Q: What does HSE06 on r²SCAN geometries give for interstitial H (charge 0; as H on metal; nearest metals Zn at 1.8 Å, In at 2.2 Å, In at 3.0 Å, Zn at 3.1 Å and Zn at 3.3 Å) in reduced-density amorphous InGaZnO₄ (ρ = 5.53 g cm⁻³) (remark: not checked against measurements; a learned potential made the glass; the structure isn't a minimum in HSE06; this form is never the stable one in HSE06)?
A: The rms width of the whole ESR spectrum from In, Ga and H hyperfine coupling is 26.1 mT, the standard deviation σ of the entire In, Ga and H hyperfine pattern in ESR after removing the nucleus with the largest contribution is 19.0 mT and the spin PR (fraction of the ~170-atom supercell) is 0.024.

Q: What does r2SCAN meta-GGA give for an O vacancy (charge +1; the missing O was bonded to 2 In and 2 Zn; nearest metals Zn at 1.8 Å, Zn at 2.3 Å, In at 2.4 Å, In at 2.6 Å and Zn at 2.8 Å) in In-Zn-O in the amorphous phase (In:Zn at. ratio 1:3) (remark: not checked against measurements; a learned potential made the glass; it may ionize in a larger cell; this form is never the stable one in HSE06)?
A: The rms width of the whole ESR spectrum from In, Ga and H hyperfine coupling is 38.8 mT, the standard deviation σ of the entire In, Ga and H hyperfine pattern in ESR after removing the nucleus with the largest contribution is 32.9 mT and the spin PR (fraction of the ~150-atom supercell) is 0.107.

Q: What does LAK on r²SCAN geometries give for an O vacancy holding one H (charge 0; as H on metal; the missing O was bonded to 1 In, 2 Ga and 1 Zn; nearest metals Ga at 1.7 Å, In at 1.8 Å, Ga at 2.1 Å, Zn at 2.6 Å and Zn at 3.6 Å) in amorphous In-Ga-Zn oxide (In:Ga:Zn = 1:2:1) (remark: not checked against measurements; a learned potential made the glass; this form is never the stable one in HSE06)?
A: The rms width of the whole ESR spectrum from In, Ga and H hyperfine coupling is 146.9 mT, the standard deviation σ of the entire In, Ga and H hyperfine pattern in ESR after removing the nucleus with the largest contribution is 59.5 mT and the spin PR (fraction of the ~170-atom supercell) is 0.050.

Q: What does LAK on r²SCAN geometries give for interstitial H (charge 0; with a neutral H atom or a hole on O) in a-In–Ga–Zn–O with cation ratio In:Ga:Zn = 4:1:1 (remark: not checked against measurements; a learned potential made the glass; such forms are almost never the stable ones; most sites ionize in HSE06)?
A: The standard deviation of the full EPR spectrum due to In, Ga and H hyperfine coupling, averaged over 5 sites is 26.9 mT, the total In, Ga and H hyperfine broadening of the ESR signal (1σ), lowest of 5 sites is 16.7 mT, the standard deviation σ of the entire electron paramagnetic resonance spectrum due to indium, gallium and hydrogen hyperfine splittings, largest of 5 sites is 42.6 mT and the 1σ variation in the total rms hyperfine broadening of the ESR spectrum by In, Ga and H nuclei over 5 sites is 11.5 mT.

Q: What does LAK on r²SCAN geometries give for an O vacancy (charge +1; the missing O was bonded to 1 Ga and 2 Zn; nearest metals Zn at 1.4 Å, Ga at 1.8 Å, Zn at 3.0 Å, Zn at 3.3 Å and Ga at 3.4 Å) in Ga-Zn-O in the amorphous phase (Ga:Zn at. ratio 1:2) (remark: not checked against measurements; a learned potential made the glass; this form is never the stable one in HSE06)?
A: The rms width of the whole ESR spectrum from In, Ga and H hyperfine coupling is 80.2 mT, the standard deviation σ of the entire In, Ga and H hyperfine pattern in ESR after removing the nucleus with the largest contribution is 0.9 mT and the spin PR (fraction of the ~160-atom supercell) is 0.041.

Task: estimate the r2SCAN meta-GGA result for an O vacancy holding one H (charge 0; as H on metal; the missing O was bonded to 2 Ga and 1 Zn; nearest metals Ga at 1.7 Å, Zn at 1.9 Å, Ga at 1.9 Å, Ga at 2.9 Å and Zn at 3.5 Å) in a-In–Ga–Zn–O with cation ratio In:Ga:Zn = 1:3:2 (remark: not checked against measurements; a learned potential made the glass; this form is never the stable one in HSE06).
Answer: rms width of the whole ESR spectrum from In, Ga and H hyperfine coupling 93.3 mT, standard deviation σ of the entire In, Ga and H hyperfine pattern in ESR after removing the nucleus with the largest contribution 21.5 mT and spin PR (fraction of the ~170-atom supercell) 0.040

Task: estimate the HSE06 on r²SCAN geometries result for an O vacancy (charge +1; the missing O was bonded to 1 Ga and 3 Zn; nearest metals Ga at 1.8 Å, Zn at 2.1 Å, Zn at 2.7 Å, Ga at 2.8 Å and Zn at 3.1 Å) in Ga-Zn-O in the amorphous phase (Ga:Zn at. ratio 1:1) (remark: not checked against measurements; a learned potential made the glass; this form is never the stable one in HSE06).
Answer: rms width of the whole ESR spectrum from In, Ga and H hyperfine coupling 119.0 mT, standard deviation σ of the entire In, Ga and H hyperfine pattern in ESR after removing the nucleus with the largest contribution 4.1 mT and spin PR (fraction of the ~160-atom supercell) 0.025

Q: What does r2SCAN meta-GGA give for an O vacancy (charge +1; the missing O was bonded to 1 In, 1 Ga and 2 Zn; nearest metals Ga at 1.9 Å, In at 2.0 Å, Zn at 2.0 Å, Zn at 2.8 Å and Zn at 2.9 Å) in a-In–Ga–Zn–O with cation ratio In:Ga:Zn = 5:1:6 (remark: not checked against measurements; a learned potential made the glass; it may ionize in a larger cell; this form is never the stable one in HSE06)?
A: The rms width of the whole ESR spectrum from In, Ga and H hyperfine coupling is 230.8 mT, the standard deviation σ of the entire In, Ga and H hyperfine pattern in ESR after removing the nucleus with the largest contribution is 21.7 mT and the spin PR (fraction of the ~160-atom supercell) is 0.072.